Computed values

Crystal & Space group & Method & g(E$_F$) [per eV per atom] \\
\hline
Nb$_2$PdTe$_5$ & #12 & r²SCAN+rVV10 & 0.34 \\
Sc$_3$MgIn & #63 & DFT (r2SCAN) & 0.66 \\